Calculated properties

Task: estimate the rev-vdW-DF2//r2SCAN+rVV10 result for tetrakis(ethylmethylamido)hafnium adsorbed on a full inhibitor layer of ethanol (bound by EtOH + OH* → C2H5O* + H2O; 5.9 per nm²) on amorphous HfO2 surface bearing 6.7 OH groups per nm² (1.19 nm² cell) (remark: not checked against measurements; crowded by its periodic images; one patch of a glass that a learned potential made).
Answer: molecular adsorption energy (negative if bound) -0.84 eV

Q: What does optB88-vdW//r2SCAN+rVV10 give for RuO4 adsorbed on Si0.5Ge0.5(100), with OH on each dimer's Si and H on its Ge, on alternate sides of the row (1.22 nm² cell) (remark: not checked against measurements; a lower, reacted state exists; an electron probably moves on adsorption; one random arrangement of the alloy)?
A: The molecular adsorption energy (negative if bound) is -0.91 eV.

Q: What does optB88-vdW//r2SCAN+rVV10 give for MoF6 adsorbed on a full inhibitor layer of (dimethylamino)trimethylsilane (bound by SiMe3(NMe2) → SiC5H14N* + ½ H2; 2.0 per nm²) on clean (110) surface of tungsten (1.48 nm² cell) (remark: not checked against measurements)?
A: The molecular adsorption energy (negative if bound) is -2.12 eV.

Task: estimate the optB88-vdW//r2SCAN+rVV10 result for tetrakis(dimethylamido)hafnium adsorbed on a full inhibitor layer of (dimethylamino)trimethylsilane (bound by SiMe3(NMe2) → SiC5H14N* + ½ H2; 2.2 per nm²), less one molecule per cell, on clean (10-10) surface of ruthenium (0.92 nm² cell) (remark: not checked against measurements; crowded by its periodic images; its electronic state is in doubt; r2SCAN+rVV10's magnetism here may be an artefact).
Answer: molecular adsorption energy (negative if bound) -1.45 eV

Q: What does HSE06-D3(BJ)//r2SCAN+rVV10 give for tricarbonyl(2,3-dimethylbutadiene)ruthenium adsorbed on (0001)-oriented β-Si3N4 surface functionalized with chlorine at 6.0 atoms/nm² and NH at 6.0 groups/nm² (1.50 nm² cell) (remark: not checked against measurements)?
A: The molecular adsorption energy (negative if bound) is -0.53 eV.

Task: estimate the r2SCAN+rVV10 result for dicarbonyl(cyclopentadienyl)(ethyl)ruthenium adsorbed on a full inhibitor layer of butanethiol (bound by BuSH → C4H9S* + ½ H2; 6.1 per nm²) on clean (111) surface of copper (1.48 nm² cell) (remark: not checked against measurements).
Answer: molecular adsorption energy (negative if bound) -0.39 eV

Q: What does optB88-vdW//r2SCAN+rVV10 give for tricarbonyl(trimethylenemethane)ruthenium adsorbed on a full inhibitor layer of CF3C2H4SH (bound by CF3C2H4SH → C3H4SF3* + ½ H2; 5.6 per nm²) on bare TiN(100) slab (1.78 nm² cell) (remark: not checked against measurements)?
A: The molecular adsorption energy (negative if bound) is -0.37 eV.

Task: estimate the HSE06-D3(BJ)//r2SCAN+rVV10 result for H2 adsorbed on wurtzite CoO(0001) with 5.7 bridging OH per nm² (a model of cobalt's native oxide), carrying the product of Ru(EtCp)2 → C14H17Ru* + H* (by C-H scission, and then H2O leaves to the gas, taking the surface's OH with it) (1.40 nm² cell) (remark: not checked against measurements; the precursor's own reaction is doubtful).
Answer: molecular adsorption energy (negative if bound) -0.12 eV

Q: What does optB88-vdW//r2SCAN+rVV10 give for H2 adsorbed on a full inhibitor layer of butylphosphonic acid (bound by BuPO3H2 + OH* → PC4H10O3* + H2O; 1.4 per nm²) on amorphous WO3 with 4.1 OH per nm² (a model of tungsten's native oxide) (1.46 nm² cell) (remark: r2SCAN+rVV10 missed its lab check on layers' densities and losses; one patch of a glass that a learned potential made)?
A: The molecular adsorption energy (negative if bound) is -0.13 eV.

Task: estimate the rev-vdW-DF2//r2SCAN+rVV10 result for bis(1-dimethylamino-2-propoxo)nickel adsorbed on amorphous SiO2 surface bearing 4.1 OH groups per nm² (1.45 nm² cell) (remark: not checked against measurements; one patch of a glass that a learned potential made; the slab has a lower form).
Answer: molecular adsorption energy (negative if bound) -1.84 eV

Task: estimate the ωB97M-V//r2SCAN+rVV10 result for HfCl4 adsorbed on a full inhibitor layer of (dimethylamino)trimethylsilane (bound by SiMe3(NMe2) + H* → SiC3H9* + C2H7N; 3.4 per nm²), less one molecule per cell, on Si(100)-(2×1), with one OH and one H on each dimer, and every OH on the same side of the row (1.18 nm² cell) (remark: not checked against measurements).
Answer: molecular adsorption energy (negative if bound) -1.21 eV

Task: estimate the optB88-vdW//r2SCAN+rVV10 result for bis(ethylbenzene)molybdenum adsorbed on adsorbate-free amorphous Al2O3 (1.11 nm² cell) (remark: not checked against measurements; crowded by its periodic images; includes a rearrangement of the surface; one patch of a glass that a learned potential made).
Answer: molecular adsorption energy (negative if bound) -2.00 eV

Task: estimate the optB88-vdW//r2SCAN+rVV10 result for MoO2Cl2 adsorbed on a full inhibitor layer of phenylphosphonic acid (bound by PhPO3H2 → PC6H6O3* + ½ H2; 2.0 per nm²) on clean (110) surface of molybdenum (1.54 nm² cell) (remark: not checked against measurements).
Answer: molecular adsorption energy (negative if bound) -2.31 eV

Q: What does optB88-vdW//r2SCAN+rVV10 give for tricarbonyl(trimethylenemethane)ruthenium adsorbed on a full inhibitor layer of butylphosphonic acid (bound by BuPO3H2 → PC4H10O3* + ½ H2; 4.8 per nm²), less one molecule per cell, on bare Pt(111) (1.67 nm² cell) (remark: not checked against measurements; the reference layer relaxed to a lower form)?
A: The molecular adsorption energy (negative if bound) is -0.91 eV.

Task: estimate the r2SCAN+rVV10 result for MoCl5 adsorbed on a full inhibitor layer of butanal (bound by butanal + H* → C4H9O*; 3.0 per nm²), less one molecule per cell, on hydroxylated m-ZrO2(-111) slab carrying 4.5 bridging OH per nm² (1.33 nm² cell) (remark: not checked against measurements).
Answer: molecular adsorption energy (negative if bound) -1.60 eV

Task: estimate the r2SCAN+rVV10 result for H2 adsorbed on amorphous InGaZnO4 (6.9 OH per nm²) that has undergone O-H* + MoOCl4 → O-MoOCl3* + HCl (1.16 nm² cell) (remark: not checked against measurements; one patch of a glass that a learned potential made; the precursor's own reaction is doubtful; the reference surface relaxed to a lower form; the slab has a lower form).
Answer: molecular adsorption energy (negative if bound) -0.12 eV

Q: What does optB88-vdW//r2SCAN+rVV10 give for bis(ethylcyclopentadienyl)ruthenium adsorbed on a full inhibitor layer of aniline (bound by aniline → C6H6N* + H*; 2.7 per nm²) on clean NiSi(010) (Pnma setting, b the shortest axis) (1.13 nm² cell) (remark: not checked against measurements; the slab has a lower form)?
A: The molecular adsorption energy (negative if bound) is -1.23 eV.

Task: estimate the RPBE//r2SCAN+rVV10 result for bis(tert-butylimido)bis(dimethylamido)molybdenum adsorbed on amorphous-like RuO2 layer on Ru(0001) with 3.8 surface OH per nm² (modelling Ru's native oxide) (1.57 nm² cell) (remark: not checked against measurements; includes a change of the surface's moments; its electronic state is in doubt; one patch of a glass that a learned potential made).
Answer: molecular adsorption energy (negative if bound) 0.34 eV

Q: What does rev-vdW-DF2//r2SCAN+rVV10 give for H2 adsorbed on a-Ta2O5:OH (4.7 per nm²) with O-Mo(C6H6)(C6H6·H)* from the O-H* + Mo(C6H6)2 step (1.27 nm² cell) (remark: not checked against measurements; one patch of a glass that a learned potential made; the slab has a lower form)?
A: The molecular adsorption energy (negative if bound) is -0.07 eV.

Q: What does r2SCAN+rVV10 give for tricarbonyl(trimethylenemethane)ruthenium adsorbed on hydroxylated hexagonal La2O3(0001), with 10.0 OH per nm² (1.20 nm² cell) (remark: not checked against measurements; includes a rearrangement of the surface; the slab has a lower form; the surface has many forms, and lower ones may exist)?
A: The molecular adsorption energy (negative if bound) is -0.76 eV.

Task: estimate the optB88-vdW//r2SCAN+rVV10 result for tricarbonyl(1,3-cyclohexadiene)ruthenium adsorbed on bare cubic TaN(100), distorted (1.54 nm² cell) (remark: not checked against measurements; a structure isn't fully relaxed; its electronic state is in doubt; the ideal slab's distortion is peculiar to this cell).
Answer: molecular adsorption energy (negative if bound) -2.90 eV